Computed values

compound & symmetry & system & theory & theoretical bandgap energy [eV] \\
\hline
InGaAl2N4 & I-42m & -1.2% biaxial strain in the (001) plane & evGW0@r2SCAN & 3.42 \\